| formula | space group | case | functional | remark | result |
|---|---|---|---|---|---|
| tetragonal Al$_{3}$Ru$_{2}$ | I4/mmm | random substitution of aluminum by ruthenium, mean over directions with stationary atoms, defect-to-lattice-site ratio 12.0:100, or 20% of the aluminum positions | LDA + Kubo-Greenwood on PBEsol geometries | not checked against measurements; run without spin, though such a defect may be magnetic; a cell changed shape, which a film might not allow | ρ$_{res}$ 230 uOhm cm; concentration-normalised residual resistivity of the defects 19 μΩ cm per % of sites |
| orthorhombic nickel monosilicide | Pnma | C atoms randomly occupying interstitial sites, 6.2 defects/100 lattice sites, MLIP-chosen starting site, stationary atoms, direction-averaged | r2SCAN + Kubo-Greenwood on PBEsol geometries | not checked against measurements; the interstitials may not be on their most stable site; another site could change it twofold or more; many defects may have changed form on relaxing; a cell changed shape, which a film might not allow | ρ$_{res}$ 141 uOhm cm; concentration-normalised residual resistivity of the defects 23 μΩ cm per % of sites |
| Ta$_{45}$Al$_{30}$C$_{25}$ in amorphous form | - | melt-and-quench structure, atoms held fixed | PBEsol + Kubo-Greenwood | the same calculation in r2SCAN missed its lab check on glasses; some light atoms bonded to each other; a learned potential made the glass | electrical resistivity in the T → 0 limit 200 uOhm cm |
| hexagonal cobalt | P6$_{3}$/mmc | random substitution of cobalt by phosphorus, 12.0 per 100 host sites, ferromagnetic initial configuration, static lattice, directionally averaged, two-current model | LDA + Kubo-Greenwood on PBEsol geometries | not checked against measurements; spin mixing could raise it | ρ$_{res}$ 70.9 uOhm cm; concentration-normalised residual resistivity of the defects 5.9 μΩ cm per % of sites |
| tetragonal copper dialuminide | I4/mcm | N atoms randomly occupying interstitial sites, concentration of 11.9 per 100 host sites, no thermal vibrations, isotropic average | PBEsol + Kubo-Greenwood | not checked against measurements; a cell changed shape, which a film might not allow | ρ$_{res}$ 80.1 uOhm cm; concentration-normalised residual resistivity of the defects 6.7 μΩ cm per % of sites |
| cubic rhodium | Fm$\bar{3}$m | O atoms randomly occupying interstitial sites, concentration of 2.9 per 100 host sites, no thermal vibrations, isotropic average | LDA + Kubo-Greenwood on PBEsol geometries | not checked against measurements | ρ$_{res}$ 10.8 uOhm cm; concentration-normalised residual resistivity of the defects 3.7 μΩ cm per % of sites |
| W2N | I41/amd | randomly placed C atoms on N sites, 3.1 per 100 lattice sites, or 9% of the N sites, atoms at rest, averaged over directions | PBEsol + Kubo-Greenwood | not checked against measurements; the extrapolation to zero broadening is over 20% unsure; may be somewhat high, as the method gives the perfect crystal a resistivity too | ρ$_{res}$ 10.0 uOhm cm; concentration-normalised residual resistivity of the defects 3.2 μΩ cm per % of sites |
| tetragonal pentatungsten trisilicide | I4/mcm | W lattice sites left vacant at random, mean over directions with stationary atoms, defect-to-lattice-site ratio 6.2:100, or 10% of the tungsten positions | r2SCAN + Kubo-Greenwood on PBEsol geometries | not checked against measurements; spin-orbit coupling, which is left out, would probably raise it | ρ$_{res}$ 175 uOhm cm; concentration-normalised residual resistivity of the defects 28 μΩ cm per % of sites |
| cubic ruthenium aluminide | Pm$\bar{3}$m | random substitution of aluminum by tungsten, mean over directions with stationary atoms, defect-to-lattice-site ratio 2.8:100, or 6% of the aluminum positions | r2SCAN + Kubo-Greenwood on PBEsol geometries | not checked against measurements | ρ$_{res}$ 13.4 uOhm cm; concentration-normalised residual resistivity of the defects 4.7 μΩ cm per % of sites |
| cubic AlIr | Pm$\bar{3}$m | H atoms randomly occupying interstitial sites, concentration of 2.8 per 100 host sites, no thermal vibrations, isotropic average | LDA + Kubo-Greenwood on PBEsol geometries | not checked against measurements; over 15% unsure, as the sampled cells differ; the extrapolation to zero broadening is over 20% unsure; spin-orbit coupling, which is left out, would probably raise it | ρ$_{res}$ 20.1 uOhm cm; concentration-normalised residual resistivity of the defects 7.1 μΩ cm per % of sites |
| hexagonal tantalum nitride | P$\bar{6}$m2 | random substitution of tantalum by silicon, mean over directions with stationary atoms, defect-to-lattice-site ratio 11.8:100, or 24% of the tantalum positions | LDA + Kubo-Greenwood on PBEsol geometries | not checked against measurements; unreliable and perhaps mostly an artifact, as the method gives even the perfect crystal a sizable resistivity; the host has few or slow carriers, so it may be off severalfold; many defects may have changed form on relaxing | ρ$_{res}$ 532 uOhm cm; concentration-normalised residual resistivity of the defects 45 μΩ cm per % of sites |
| orthorhombic lutetium monosilicide | Cmcm | Lu lattice sites left vacant at random, mean over directions with stationary atoms, defect-to-lattice-site ratio 6.2:100, or 12% of the lutetium positions | LDA + Kubo-Greenwood on PBEsol geometries | not checked against measurements | ρ$_{res}$ 130 uOhm cm; concentration-normalised residual resistivity of the defects 21 μΩ cm per % of sites |
| cubic titanium carbide | Fm$\bar{3}$m | Ti lattice sites left vacant at random, mean over directions with stationary atoms, defect-to-lattice-site ratio 12.0:100, or 24% of the titanium positions | r2SCAN + Kubo-Greenwood on PBEsol geometries | not checked against measurements; many defects may have changed form on relaxing; some light atoms bonded to each other; not fully relaxed | ρ$_{res}$ 283 uOhm cm; concentration-normalised residual resistivity of the defects 24 μΩ cm per % of sites |
| CoSi2 | Fm-3m | randomly placed interstitial O atoms, 5.8 per 100 lattice sites, atoms at rest, averaged over directions | r2SCAN + Kubo-Greenwood on PBEsol geometries | not checked against measurements; not fully relaxed | ρ$_{res}$ 59.1 uOhm cm; concentration-normalised residual resistivity of the defects 10 μΩ cm per % of sites |
| cubic ruthenium monosilicide | Pm$\bar{3}$m | Si lattice sites left vacant at random, mean over directions with stationary atoms, defect-to-lattice-site ratio 11.8:100, or 24% of the silicon positions | PBEsol + Kubo-Greenwood | not checked against measurements | ρ$_{res}$ 62.2 uOhm cm; concentration-normalised residual resistivity of the defects 5.3 μΩ cm per % of sites |
| cubic LuAl$_{3}$ | Pm$\bar{3}$m | Lu lattice sites left vacant at random, mean over directions with stationary atoms, defect-to-lattice-site ratio 5.8:100, or 23% of the lutetium positions | LDA + Kubo-Greenwood on PBEsol geometries | not checked against measurements | ρ$_{res}$ 55.1 uOhm cm; concentration-normalised residual resistivity of the defects 9.6 μΩ cm per % of sites |